With PBE0-D3(BJ)//ωB97X-D3(BJ), we obtain for H⁻ formation from gaseous TaH2F3 by electron-induced ion-pair dissociation, leaving TaHF3⁺ (remark: not checked against measurements) a thermochemical threshold at 0 K of 9.79 eV.
Calculations on a bilayer of WSSe (Se-W-S from the bottom) on MoSe2 in AbA AbA stacking (sites lettered from the bottom, anions in capitals, strained to a common lattice) with r²SCAN+rVV10 (remark: not checked against measurements) yield a total energy relative to the AbA BcB configuration of 65.85 meV per unit cell, an interlayer separation measured between the facing planes of atoms of 3.876 angstrom and an electrostatic potential step Δφ across the slab (vacuum above minus below) of -683.4 mV.
With HSE, we obtain for F_i migration in rhombohedral perovskite LAO (path: the lowest for long-range travel, charge -1) (remark: rough, as the host's stress is far from linear; a rival form or path lies close; depends on the cell's size; not checked against measurements) a ΔP_min, lowest principal value of the transition-state elastic dipole tensor less the orientational average of the ground-state one (P > 0 for expansion) of -17.4 eV, a second-largest eigenvalue of the migration dipole tensor P_sad − ⟨Pgs⟩, ground state averaged over its orientations, positive sign for dilation of 8.2 eV and a largest eigenvalue of ΔPij = Pij(saddle) − ⟨Pij(ground state)⟩ averaged over orientations (positive for lattice expansion) of 29.2 eV.
Calculations on the reaction HCOOH* → HCO* + OH* on Ru(0001) precovered with 1.3 PhEt per nm² (1.59 nm² cell, PhEt: ethylbenzene) with harmonic transition-state theory on r²SCAN+rVV10//rev-vdW-DF2 (remark: the same calculation in rev-vdW-DF2 missed its lab check on clean surfaces' barriers; any barrier to entering the layer is left out) yield a log₁₀ of the reaction probability per gas-surface collision at 300 °C, without blocking by the layer of 0.0.
With r²SCAN, we obtain for •Si≡(Ge,O,Si) dangling bond near the interface of the HfO2/SiO2/Si0.75Ge0.25(001) stack with the Si0.75Ge0.25 strained to Si (0.6 Å into the Si0.75Ge0.25 from interface 1, the upper (001) face of Si0.75Ge0.25 against SiO2, total charge 0, reaction: Si• + H2S → Si-SH + H) (remark: one path at one site in one model; the released atom ends up bonded, not free; more than one step, with one saddle converged; only H's modes are counted, with one too many at the saddle; not checked against measurements) a ΔE_ZPE‡ (forward, H) of 0.012 eV, a zero-point energy contribution to the forward reaction barrier for deuterium of 0.009 eV, a ΔE_ZPE,rev (H) of 0.074 eV, a ZPE correction to the reverse activation energy (D) of 0.053 eV, a ZPE correction to the reaction energy (H) of -0.062 eV and a reaction-energy shift from zero-point motion for ²H of -0.044 eV.
Calculations on an O atom (neighbours Ga at 1.85 Å (which has 4 O), In at 2.12 Å (4 O), In at 2.17 Å (6 O)) in amorphous In-Ga oxide (In:Ga = 3:1) (defect-free, quenched sample 2, 1 eV broadening, energy scale calibrated to ZnO's measured peak) with r²SCAN with half a core hole (remark: such values missed their lab check; a learned potential made the glass) yield an onset energy of the oxygen K-edge NEXAFS spectrum at the 0.25 Mb level of 531.87 eV, an O K-edge XAS intensity-weighted average energy (IWAE, 528–548 eV) of 538.22 eV, an energy position of peak 1 of 4 in the O K-edge X-ray absorption near-edge structure of 533.6 eV, a photon energy of O K-edge absorption peak 2 of 4 of 535.8 eV, an oxygen K-edge NEXAFS peak position (3rd peak out of 4) of 537.5 eV and an energy of the 4th of 4 peaks in the oxygen K-edge X-ray absorption spectrum of 539.9 eV.
With r²SCAN+rVV10//rev-vdW-DF2, we obtain for C2H4 on W(110) (remark: the same calculation in rev-vdW-DF2 missed its lab check) an energy of adsorption (negative = exothermic) of -2.23 eV and a formation energy referenced to gas-phase CH4 and H2 of 0.38 eV.
Calculations on a shorted capacitor of wurtzite Al0.67Sc0.33N (0001) on Ti-ended TiN(111) and under Al(111) (8 cation planes thick, ordered alloy with zigzag chains of the rarer cation, rock-salt TiN and fcc Al strained to fit the film, abrupt single-domain model) with LDA on r²SCAN+rVV10 geometries (remark: not checked against measurements; the bottom electrode is strained by up to 5.6%; an electrode reconstructed) yield a change in mean electron barrier of both interfaces on polarization reversal (Pup − P_down) of -0.55 eV and an energy of the up-polarized state relative to the down-polarized state of -0.81 J/m².
With PBE0-D3(BJ), we obtain for the gas-phase reaction ZrF4(OH2) → ZrF4 + H2O (remark: not checked against measurements) a bond dissociation enthalpy at 298 K of 63.5 kJ mol⁻¹ and a reaction entropy at 298 K and 1 bar of 116 J/(mol K).
Calculations on an In atom (bonded to 5 O; 2.71 Å from the defect) at an O vacancy (charge +2; the missing O was bonded to 4 In; nearest metals In at 2.2 Å, In at 2.4 Å, In at 2.4 Å, In at 2.7 Å and In at 4.0 Å) in In2O3 (amorphous) with HSE06 on r²SCAN geometries (remark: such values missed their lab check, which had only other elements; a learned potential made the glass) yield a ¹¹⁵In quadrupole coupling C_Q (eQV_zz/h) of -212 MHz.
With scalar-relativistic LDA, we obtain for an isolated pair of neutral As and Tc atoms (lowest electronic state found, relative to the separate atoms) (remark: not checked against measurements) an E_int at R = 0.7 Å of 647.6 eV, an E_int at R = 0.8 Å of 393.7 eV, an E_int at R = 0.9 Å of 247.4 eV, an E_int at R = 1 Å of 156.5 eV, an E_int at R = 1.1 Å of 98.56 eV and an E_int at R = 1.2 Å of 61.32 eV.
Calculations on the N_O–Mg_Hf pair in HZO (Pc) (polar orthorhombic phase, Hf and Zr in alternate (001) planes, charge +3, on the O site with 2 Hf at 2.04 to 2.13 Å and 1 Zr at 2.17 Å, atom: O with 1 N at 1.27 Å, 1 Mg at 2.16 Å and 1 Zr at 2.43 Å, 1.3 Å from the defect) with r²SCAN ΔSCF (remark: such values missed their lab check; less sure, as charge may have moved towards the hole) yield an O 1s binding energy shift with respect to the corresponding site in the pristine bulk of 4.25 eV, an O 1s core-level shift with respect to the site-averaged pristine bulk value of 4.03 eV and a screening contribution to the O 1s binding-energy shift with respect to the corresponding site in the pristine crystal of -0.30 eV.
Calculations on the aqueous cleavage of the Si-Si bond of Si(SiH3)F2-SiH3 (a cluster model of silicon) by acid hydrolysis with H3O⁺ (3 further explicit waters, etchant at 1 mol/L, direct path with no adduct) with ωB97M-V/C-PCM//B3LYP-D4 (remark: this method missed its lab check; the change with temperature is unreliable; probably too high, as the hydronium must stay beside the bond) yield a log10 of the reaction rate per bond in 1/s from the Eyring equation at 80 °C with 1 M etchant of -14.5 and a log10 of the reaction rate per bond in 1/s from the Eyring equation at 160 °C with 1 M etchant of -11.2.
Calculations on randomly placed Cl atoms on N sites in Mo2N (I41/amd) (12.0 per 100 lattice sites, or 36% of the N sites) with GGA-PBEsol (remark: the perfect host distorts too; even the perfect host changes shape in PBEsol, so it may not keep this structure; the lattice partly rebuilt itself on relaxing; a cell changed shape, which a film might not allow; not fully relaxed) yield a closest Cl···Cl contact of 2.59 angstrom, a smallest separation between any chlorine atom and its nearest nitrogen neighbour of 2.51 angstrom, a smallest separation between any chlorine atom and its nearest molybdenum neighbour of 2.25 angstrom, a closest N···N contact of 2.63 angstrom, a smallest separation between any nitrogen atom and its nearest molybdenum neighbour of 1.96 angstrom and a closest Mo···Mo contact of 2.26 angstrom.
Calculations on interstitial-type O defect in an electrode/dielectric/electrode stack of TiN(001) and amorphous SiO2 with 1.7 more O per square nanometre (2.2 Å inside the electrode from interface 1, 8.6×10¹³ per cm²) with GGA-PBEsol (remark: one site in one model; the defect moves or rebonds away from this site) yield a QTAIM atomic charge of O of -1.37 e.
With PBEsol on r²SCAN+rVV10 geometries, we obtain for an isolated slab of 8 cation layers cleaved from bulk α-Al2O3 (corundum, R-3c) along the (0001) plane (indexed on a 4.8 × 4.8 × 13.0 Å cell, with 1 HCl taken up on each face per 20 Å² cell) (remark: not checked against measurements) a surface energy (mean of both faces, relative to the crystal and free HCl at 0 K) of 0.38 J/m², an E − E(bulk R-3c corundum + free HCl) at 0 K of 57.3 meV per cation and an energy of adsorption on the initially bare film, per HCl (negative when energetically favoured) of -1.801 eV.